Calculated properties

| Crystal | Space group | Theory | Remark | Mixing energy relative to KAuCl2 and KAuI2 in the R-3m structure [meV/atom] |
|---|---|---|---|---|
| K2Au2ICl3 | Cm | DFT-PBEsol | doubtful: the cell and its end members may not have kept one structure | 0.419 |
| monoclinic KAuICl | Cm, #8 | RPA@r2SCAN | doubtful: it includes the strain energy of another functional's geometry | 1.696 |